compound, case, functional, remark, total electron-impact ionization cross section at 10 eV [Å²], total electron-impact ionization cross section at 12 eV [Å²], total electron-impact ionization cross section at 15 eV [Å²], total electron-impact ionization cross section at 20 eV [Å²], total electron-impact ionization cross section at 30 eV [Å²], total electron-impact ionization cross section at 50 eV [Å²]
gaseous PMe3, name: trimethylphosphine, binary-encounter-Bethe (BEB) theory on G0W0 levels//ωB97X-D3(BJ), not checked against measurements, 0.320, 0.858, 2.24, 5.53, 10.0, 13.3
gaseous AlClBr, name: bromochloroaluminium, binary-encounter-Bethe (BEB) theory on G0W0 levels//ωB97X-D3(BJ), not checked against measurements, 0.146, 0.594, 2.39, 5.30, 8.65, 10.8